Q³ α-cristobalite SiO2(101) surface (4.9 SiOH nm⁻²), band of the antisymmetric C-H stretch of CH3 bonded to Si (6 modes per cell) at the reacting site before the step O-SiMe3* + ZnEt2 → O-ZnEt* + SiMe3Et (earlier: SiMe3(NMe2) binds at O-H and loses NMe2 as HNMe2), 1.6 nm² supercell
functional: r²SCAN+rVV10
remark: not checked against measurements
IR intensity per cell with the field normal to the surface: 16 km/mol

β-Si3N4(0001) surface terminated with 6.0 NH2 and 6.0 NH per nm², band of the antisymmetric deformation of CH3 bonded to C (mixed with the antisymmetric deformation of CH3 bonded to N; 12 modes per cell) at the reacting site after the step N-H* + Mo(NtBu)2(NMe2)2 → N-Mo(NtBu)2(NMe2)* + HNMe2, 1.5 nm² supercell
functional: r²SCAN+rVV10
remark: not checked against measurements; the product may have lower forms
IR intensity per cell with the field normal to the surface: 7.6 km/mol